Computed values

| Crystal | System | Functional | Remark | Adsorption energy of the intact molecule, negative when bound [eV] |
|---|---|---|---|---|
| amorphous SiO2 surface bearing 4.1 OH groups per nm² | H2O adsorbed on a full inhibitor layer of ethanol (bound by EtOH + OH* → C2H5O* + H2O; 3.4 per nm²), cell footprint 1.45 nm² | optB88-vdW//r2SCAN+rVV10 | r2SCAN+rVV10 missed its lab check on layers' densities and losses; one patch of a glass that a learned potential made; the slab has a lower form | -0.61 |